Calculated properties

When the reaction Al-N + H2O → Al-OH + H-N of one molecule with one Al-N bond in amorphous phase of AlN (after reaction at a single typical 1.87 Å bond, target Al originally 4-fold coordinated by N, leaving N 3-fold by Al at 110° and 114° to the bond) is calculated with r2SCAN+rVV10 (remark: a learned potential made the glass; other bonds change too; the molecule falls apart with no barrier; the attacked bond doesn't fully break), the Bader charge on the attacked Al atom is 2.45 e, the partial charge (Bader) on the leaving N is -1.97 e, the Bader charge on the O atom of the molecule is -1.54 e and the Bader charge of the transferred hydrogen is 0.33 e. When the reaction Al-O + NH3 → Al-NH2 + H-O of one molecule with one Al-O bond in amorphous phase of HfAl2O5 (at one 1.79 Å bond picked as typical, with the attacked Al bonded to 4 O, and the leaving O to 1 Al and 2 Hf at angles of 120° and 128° to the bond, before the molecule comes) is calculated with r2SCAN+rVV10 (remark: a learned potential made the glass), the Bader charge on the attacked Al atom is 2.49 e and the partial charge (Bader) on the leaving O is -1.43 e. When the reaction Al-O + H2 → Al-H + H-O of one molecule with one Al-O bond in amorphous Al2O3 (at one 1.83 Å bond picked for a low transition state and for a low product, with the attacked Al bonded to 5 O, and the leaving O to 3 Al at angles of 118° and 148° to the bond, with the molecule beside it, before it reacts) is calculated with r2SCAN+rVV10 (remark: a learned potential made the glass; other bonds change too), the Bader charge on the attacked Al atom is 2.51 e, the partial charge (Bader) on the leaving O is -1.64 e, the q_Bader(attacking H of the molecule) is -0.08 e and the Bader charge of the transferred hydrogen is 0.06 e. When the reaction Al-O + NH3 → Al-NH2 + H-O of one molecule with one Al-O bond in amorphous phase of Zr2Al2O7 (at one 1.85 Å bond picked as typical, with the attacked Al bonded to 6 O, and the leaving O to 2 Al and 1 Zr at angles of 111° and 114° to the bond, before the molecule comes) is calculated with r2SCAN+rVV10 (remark: a learned potential made the glass), the Bader charge on the attacked Al atom is 2.52 e and the partial charge (Bader) on the leaving O is -1.57 e. We ran r2SCAN+rVV10 on the reaction Al-N + H2O → Al-OH + H-N of one molecule with one Al-N bond in amorphous Al3O3N (at one 1.87 Å bond picked for a low transition state, with the attacked Al bonded to 2 O and 2 N, and the leaving N to 4 Al at angles of 82°, 110° and 156° to the bond, with the molecule beside it, before it reacts) (remark: a learned potential made the glass; other bonds change too) and found that its Bader charge on the attacked Al atom is 2.48 e, its partial charge (Bader) on the leaving N is -2.38 e, its Bader charge on the O atom of the molecule is -1.40 e and its Bader charge of the transferred hydrogen is 0.66 e. When the reaction Al-O + H2O → Al-OH + H-O of one molecule with one Al-O bond in amorphous phase of Al2SiO5 (after reaction at a single typical 1.81 Å bond, target Al originally 4-fold coordinated by O, leaving O 3-fold by Al at 110° and 115° to the bond) is calculated with r2SCAN+rVV10 (remark: a learned potential made the glass; other bonds change too; the attacked bond doesn't fully break), the Bader charge on the attacked Al atom is 2.51 e, the partial charge (Bader) on the leaving O is -1.50 e, the Bader charge on the O atom of the molecule is -1.50 e and the Bader charge of the transferred hydrogen is 0.66 e.